## O vacancy in the interfacial region of orthorhombic Hf₀.₅Zr₀.₅O₂(100) on amorphous SiO₂, d = 0.3 Å from interface 1, in the o-Hf₀.₅Zr₀.₅O₂ region
HSE results
remark: one site in one model; a metastable level; this method missed its lab check
transition level above valence band of orthorhombic Hf0.5Zr0.5O2 (+2/+1): 4.64 eV
transition level above valence band of orthorhombic Hf0.5Zr0.5O2 (+1/0): 3.07 eV